Computed values

- Ge-Si bond breaking by OH⁻(aq) in SiGe modeled as a GeH2(SiH3)-SiH3 cluster, cluster-continuum, 1 added explicit waters, etchant at 1 M, direct pathway without adduct intermediate: DLPNO-CCSD(T)/CBS//B3LYP-D4 plus ωB97M-V/SMD solvation (remark: this method missed its lab check; the change with temperature is unreliable; with so few waters the barrier may be far off; ωB97M-V's barriers for Ge and SiGe are far above those from measured etch rates) log10 of the Eyring rate per bond in s⁻¹ (80 °C, 1 mol/L of etchant) -3.3